Computed values

1. tetragonal SiS2 (space group I-42d): r²SCAN theoretical density 2.28 g/cc, energy relative to competing phases 22 meV/atom, cohesive energy per atom 4.26 eV per atom; vs lab value: SiS2 (Ibam): density = 2020 kg/m³ (298 K), cohesive energy = 4.21 eV per atom (heats of formation)
2. AlGaMgO$_4$ (space group P4$_1$22), temperature: 300, mass of: Al, mass: 69.7: Boltzmann equation in r2SCAN, with Al's mass set to 69.7 directionally averaged κ$_L$ at room temperature from the r2SCAN phonon BTE with one element's mass altered 32.43 W/m·K, phonon thermal conductivity κ$_{ph}$ in the highest-κ direction at room temperature, from the Boltzmann equation with r2SCAN and a modified mass for one element 33.65 W/m·K, lowest directional κ$_L$ at room temperature (r2SCAN, phonon BTE, mass of one element altered) 31.82 W/m·K, ratio of maximum to minimum directional lattice thermal conductivity at room temperature from the Boltzmann transport equation with r2SCAN and an altered atomic mass for one element 1.06, κ$_{lat}$ (avg., isotopically pure, 300 K, r2SCAN-BTE, mass of one element modified) 32.72 W/m·K, average frequency-normalised phonon broadening at room temperature from Boltzmann transport in r2SCAN with a modified mass for one element 0.81 %
3. AlAsO$_4$ (space group Cmmm): DD-r2SCANH with spin-orbit coupling calculated energy gap 4.96 eV
4. Tb2CoGeO6 (space group P21/c): r2SCAN+rVV10 volume per atom 11.0 Å3/atom
5. AgLaSrTe$_3$ (space group Pnma), temperature: 300: r2SCAN+rVV10 κ$_L$,c(300 K) from DFT (r2SCAN) + phonon BTE 0.73 W/m·K
6. Ta$_2$TiS$_6$ (space group P-31m): r2SCAN+rVV10 bulk modulus K 47 GPa
7. Cs3YBiSb (space group Pccm): r²SCAN shear modulus μ 6 GPa, tensile modulus 15 GPa
8. TbRh3B2 (space group P6/mmm): r2SCAN+rVV10 (remark: 4f moments left out) total magnetic moment per atom 0.00 Bohr magnetons per atom